compound & case & method & remark & binding energy (positive if bound) relative to interstitial H 7.3 Å into the bixbyite In2O3 (Fermi level at the CBM of bixbyite In2O3) [eV] \\
\hline
hydrogen-decorated oxygen vacancy close to the a-Al$_{2}$O$_{3}$/bixbyite-In$_{2}$O$_{3}$(001) interface & at a depth of 0.0 Å from interface 1 in bixbyite In$_{2}$O$_{3}$ & r2SCAN & one site in one model; not checked against measurements & 0.46 \\